First-principles data

crystal & symmetry & method & result \\
\hline
C$_{12}$H$_{15}$Cl$_{3}$NO$_{5}$P & P2$_{1}$ & r2SCAN + spin-orbit coupling & SOC-induced valence-band spin splitting 0.00 meV; CB spin splitting 6 meV \\
BiNbO4 & Cmc21 & r2SCAN + spin-orbit coupling & SOC-induced valence-band spin splitting 2 meV; CB spin splitting 3 meV; conduction band spin splitting parameter α$_{c}$ 0.09 eV Å \\
LaZnInSe$_{3}$ & P2$_{1}$/m & r2SCAN + spin-orbit coupling & SOC-induced valence-band spin splitting 0.00 meV; linear spin-splitting coefficient for holes 0.00 eV Å; CB spin splitting 0.00 meV; conduction band spin splitting parameter α$_{c}$ 0.00 eV Å \\
Ba$_{2}$GeO$_{4}$ & Pna2$_{1}$ & r2SCAN + spin-orbit coupling & SOC-induced valence-band spin splitting 6 meV; CB spin splitting 0.00 meV \\
CuBC$_{4}$N$_{4}$ & P$\bar{4}$3m & r2SCAN + spin-orbit coupling & SOC-induced valence-band spin splitting 0.00 meV; CB spin splitting 0.00 meV \\
AuInTe2 & P-1 & r2SCAN + spin-orbit coupling & SOC-induced valence-band spin splitting 0.00 meV; linear spin-splitting coefficient for holes 0.00 eV Å; CB spin splitting 0.00 meV; conduction band spin splitting parameter α$_{c}$ 0.00 eV Å \\
Y3CuO6 & P-1 & r2SCAN + spin-orbit coupling & SOC-induced valence-band spin splitting 0.00 meV; linear spin-splitting coefficient for holes 0.00 eV Å; CB spin splitting 0.00 meV; conduction band spin splitting parameter α$_{c}$ 0.00 eV Å \\
CsLiAg2Br4 & I222 & r2SCAN + spin-orbit coupling & SOC-induced valence-band spin splitting 0.00 meV; CB spin splitting 0.00 meV \\
hexagonal LiBH$_{4}$ & - & r2SCAN + spin-orbit coupling & SOC-induced valence-band spin splitting 0.00 meV; CB spin splitting 0.00 meV \\
Tl$_{2}$ZrI$_{4}$Br$_{2}$ & C2/m & r2SCAN + spin-orbit coupling & SOC-induced valence-band spin splitting 0.00 meV; linear spin-splitting coefficient for holes 0.00 eV Å; CB spin splitting 0.00 meV; conduction band spin splitting parameter α$_{c}$ 0.00 eV Å \\
C14H10N2OS & Pc & r2SCAN + spin-orbit coupling & SOC-induced valence-band spin splitting 0.00 meV; CB spin splitting 0.00 meV \\
KNaCdSnS$_{4}$ & I$\bar{4}$ & r2SCAN + spin-orbit coupling & SOC-induced valence-band spin splitting 0.00 meV; CB spin splitting 0.00 meV \\
BaSe$_{3}$ & Pc & r2SCAN + spin-orbit coupling & SOC-induced valence-band spin splitting 0.00 meV; linear spin-splitting coefficient for holes 0.06 eV Å; CB spin splitting 5 meV; conduction band spin splitting parameter α$_{c}$ 0.26 eV Å \\
Mg3B7O13Br & F-43c & r2SCAN + spin-orbit coupling & SOC-induced valence-band spin splitting 4 meV; CB spin splitting 0.00 meV \\
AgInS$_{2}$ & R$\bar{3}$m & r2SCAN + spin-orbit coupling & SOC-induced valence-band spin splitting 0.00 meV; linear spin-splitting coefficient for holes 0.00 eV Å; CB spin splitting 0.00 meV; conduction band spin splitting parameter α$_{c}$ 0.00 eV Å \\
NaSrInAs$_{2}$ & C2/m & r2SCAN + spin-orbit coupling & SOC-induced valence-band spin splitting 0.00 meV; linear spin-splitting coefficient for holes 0.00 eV Å; CB spin splitting 0.00 meV; conduction band spin splitting parameter α$_{c}$ 0.00 eV Å \\
In$_{2}$GaF$_{5}$ & I4mm & r2SCAN + spin-orbit coupling & SOC-induced valence-band spin splitting 1 meV; CB spin splitting 0.00 meV; conduction band spin splitting parameter α$_{c}$ 0.06 eV Å \\
MgCdZn2O4 & I-42m & r2SCAN + spin-orbit coupling & SOC-induced valence-band spin splitting 0.00 meV; linear spin-splitting coefficient for holes 0.05 eV Å; CB spin splitting 0.00 meV \\
LiPdGaO$_{4}$ & Imma & r2SCAN + spin-orbit coupling & SOC-induced valence-band spin splitting 0.00 meV; linear spin-splitting coefficient for holes 0.00 eV Å; CB spin splitting 0.00 meV; conduction band spin splitting parameter α$_{c}$ 0.00 eV Å \\
Tl$_{5}$Te$_{2}$Br & I4/mcm & r2SCAN + spin-orbit coupling & SOC-induced valence-band spin splitting 0.00 meV; linear spin-splitting coefficient for holes 0.00 eV Å; CB spin splitting 0.00 meV; conduction band spin splitting parameter α$_{c}$ 0.00 eV Å \\
Ca$_{2}$NbN$_{3}$ & C2/c & r2SCAN + spin-orbit coupling & SOC-induced valence-band spin splitting 0.00 meV; linear spin-splitting coefficient for holes 0.00 eV Å; CB spin splitting 0.00 meV; conduction band spin splitting parameter α$_{c}$ 0.00 eV Å \\
gamma-WO$_{3}$ & - & r2SCAN + spin-orbit coupling & SOC-induced valence-band spin splitting 0.00 meV; linear spin-splitting coefficient for holes 0.00 eV Å; CB spin splitting 0.00 meV; conduction band spin splitting parameter α$_{c}$ 0.00 eV Å \\
C19H15N2P & P-1 & r2SCAN + spin-orbit coupling & SOC-induced valence-band spin splitting 0.00 meV; linear spin-splitting coefficient for holes 0.00 eV Å; CB spin splitting 0.00 meV; conduction band spin splitting parameter α$_{c}$ 0.00 eV Å \\
GaTeF & Pm & r2SCAN + spin-orbit coupling & SOC-induced valence-band spin splitting 18 meV; linear spin-splitting coefficient for holes 0.56 eV Å; CB spin splitting 99 meV \\
La$_{2}$ZrN$_{2}$S$_{2}$ & I4/mmm & r2SCAN + spin-orbit coupling & SOC-induced valence-band spin splitting 0.00 meV; linear spin-splitting coefficient for holes 0.00 eV Å; CB spin splitting 0.00 meV; conduction band spin splitting parameter α$_{c}$ 0.00 eV Å \\
Ca$_{3}$Bi$_{2}$Te$_{6}$ & R$\bar{3}$m & r2SCAN + spin-orbit coupling & SOC-induced valence-band spin splitting 0.00 meV; linear spin-splitting coefficient for holes 0.00 eV Å; CB spin splitting 0.00 meV; conduction band spin splitting parameter α$_{c}$ 0.00 eV Å \\
BaSr3Sn2 & Pmc21 & r2SCAN + spin-orbit coupling & SOC-induced valence-band spin splitting 0.00 meV; linear spin-splitting coefficient for holes 0.12 eV Å; CB spin splitting 0.00 meV; conduction band spin splitting parameter α$_{c}$ 0.11 eV Å \\
KSr$_{3}$Br$_{7}$ & C2/m & r2SCAN + spin-orbit coupling & SOC-induced valence-band spin splitting 0.00 meV; linear spin-splitting coefficient for holes 0.00 eV Å; CB spin splitting 0.00 meV; conduction band spin splitting parameter α$_{c}$ 0.00 eV Å \\
Ba$_{2}$CdSi$_{2}$O$_{7}$ & P$\bar{4}$2$_{1}$m & r2SCAN + spin-orbit coupling & SOC-induced valence-band spin splitting 0.00 meV; CB spin splitting 0.00 meV \\
YBeF5 & C2/c & r2SCAN + spin-orbit coupling & SOC-induced valence-band spin splitting 0.00 meV; linear spin-splitting coefficient for holes 0.00 eV Å; CB spin splitting 0.00 meV; conduction band spin splitting parameter α$_{c}$ 0.00 eV Å \\
AcHICl & R3m & r2SCAN + spin-orbit coupling & SOC-induced valence-band spin splitting 270 meV; CB spin splitting 0.00 meV; conduction band spin splitting parameter α$_{c}$ 0.11 eV Å \\
NaAlGeSe$_{3}$ & P2$_{1}$/m & r2SCAN + spin-orbit coupling & SOC-induced valence-band spin splitting 0.00 meV; linear spin-splitting coefficient for holes 0.00 eV Å; CB spin splitting 0.00 meV; conduction band spin splitting parameter α$_{c}$ 0.00 eV Å \\